DFT results

Co-Ni compound Co5Ni [#189], neutral Co vacancy (next to 10 Co and 2 Ni), in the nickel-rich limit, using a cell of 36 atoms
functional: MACE-MPA-0 (machine-learned potential)
E_form: 1.75 eV

Hf-W-Ga compound Hf2WGa2 [#127], neutral Hf on the Ga site, 30-atom supercell, elemental reference states
functional: GGA-PBEsol
E_form: 3.33 eV